| Compound | Method | Hill-averaged shear modulus GH [GPa] | Young's modulus (Voigt–Reuss–Hill average) [GPa] | Elastic stiffness constant C44 [GPa] | experiment |
|---|---|---|---|---|---|
| B3 magnesium monoxide | PW91 | 42.49 | 112.7 | 78.54 | MgO (Fm-3m): shear modulus = 132 GPa (ceramic, 298 K, extrapolated to zero porosity), Young's modulus = 310 GPa (ceramic, 298 K) |